First-principles data

Q: What does GGA-PBE give for LiGaSn [P6₃mc]?
A: The enthalpy of formation is -0.25 eV per atom.

Q: What does r2SCAN+U give for LiCrV2O4 [C2/c]?
A: The enthalpy of formation is -2.26 eV per atom.

Q: What does r²SCAN give for Rb3Fe4F13 [I4/mmm]?
A: The enthalpy of formation is -2.65 eV per atom.

Task: estimate the r2SCAN+rVV10 result for NaCrBr₃ [C2/c].
Answer: enthalpy of formation -1.26 eV per atom

In experiments on Ca3SiO5 (phase not stated), the formation enthalpy is -688.4 kcal/mol (298 K).
Task: estimate the r²SCAN result for Ca3SiO5 [R-3].
Answer: enthalpy of formation -3.08 eV per atom

Q: What does r²SCAN give for Th₃SiN [Cmcm]?
A: The enthalpy of formation is -0.94 eV per atom.

Q: What does r2SCAN+U give for CuNiO2 [C2/m]?
A: The enthalpy of formation is -1.01 eV per atom.

Task: estimate the r2SCAN+U result for V₂O₃F₄ [Cc].
Answer: enthalpy of formation -2.57 eV per atom

Task: estimate the GGA-PBE result for CeHf₂O₆ [P4₂/mnm].
Answer: enthalpy of formation -3.37 eV per atom

Task: estimate the r2SCAN+D3 result for NOCl₂ [P2₁].
Answer: enthalpy of formation -0.07 eV per atom

Task: estimate the GGA-PBE result for Y2B3C5 [Pmc21].
Answer: enthalpy of formation -0.38 eV per atom

Q: What does r²SCAN give for CsKPt [Pnma]?
A: The enthalpy of formation is -0.10 eV per atom.

Task: estimate the r2SCAN+U result for Li₃Fe₂O₅ [C2/m].
Answer: enthalpy of formation -1.87 eV per atom

Q: What does r2SCAN+rVV10 give for MgHf₂TaN₅ [Cm]?
A: The enthalpy of formation is -1.63 eV per atom.

Q: What does GGA-PBE give for TlBa₂TaO₆ [Fm3̄m]?
A: The enthalpy of formation is -2.40 eV per atom.

Q: What does r²SCAN give for Na₂BaGeO₄ [I4̄2m]?
A: The enthalpy of formation is -2.23 eV per atom.

Q: What does r²SCAN give for InCrO₃ [Pnma]?
A: The enthalpy of formation is -2.10 eV per atom.

Task: estimate the r²SCAN result for TlPb2F5 [I4/mcm].
Answer: enthalpy of formation -2.30 eV per atom

Q: What does r2SCAN+rVV10 give for CaPt₂Ge [P6₃/mmc]?
A: The enthalpy of formation is -0.76 eV per atom.

Task: estimate the r²SCAN result for Cr2ReOsB2 [Fmm2].
Answer: enthalpy of formation -0.25 eV per atom

Task: estimate the r²SCAN result for CeMgPN [R-3m].
Answer: enthalpy of formation -1.32 eV per atom

Task: estimate the r2SCAN+U+rVV10 result for Ca₂CoO₂Br₂ [I4/mmm].
Answer: enthalpy of formation -2.27 eV per atom

Q: What does r²SCAN give for ordered Ga₀.₇₅Al₁.₂₅O₃ [R3]?
A: The enthalpy of formation is -2.84 eV per atom.

Q: What does HSE06 give for Sr₂MgF₆ [I4/mmm]?
A: The enthalpy of formation is -3.87 eV per atom.

Task: estimate the r²SCAN result for RaAc₂AgO₅ [P4/mbm].
Answer: enthalpy of formation -2.63 eV per atom

Q: What does GGA-PBE give for Li3Fe2O8 [C2]?
A: The enthalpy of formation is -1.27 eV per atom.

Q: What does r²SCAN give for LiCaAuGe [F4̄3m]?
A: The enthalpy of formation is -0.55 eV per atom.

Q: What does r²SCAN give for KMoF₄ [C2/c]?
A: The enthalpy of formation is -2.77 eV per atom.

Task: estimate the r²SCAN result for MnHgSn [P4/nmm].
Answer: enthalpy of formation 0.04 eV per atom

Task: estimate the r²SCAN result for Sc3Ru2Si3 [P63/mcm].
Answer: enthalpy of formation -0.70 eV per atom

Q: What does r2SCAN+U give for CuVF₅ [C2/c]?
A: The enthalpy of formation is -2.60 eV per atom.

Q: What does r2SCAN+U give for BaMo₂O₄ [P1̄]?
A: The enthalpy of formation is -2.29 eV per atom.